Simulation summary

## La₂NiZnO₆ (space group C2/m, no. 12)
DFT-PBEsol results
electron effective mass m*: 1.18 mₑ

## Ti₂Sb (space group P6₃/mmc, no. 194)
HSE03 results
calculated energy band gap: 0.00 eV